[HSE06] Ba3ScO (Pm-3m) (remark: doubtful: the average over energy may be far from the value at the Fermi level itself, and can even change the other way): near-Fermi-level density of states (DOS, window half-width ≈ 0.4 eV) = 1.045 states/eV per atom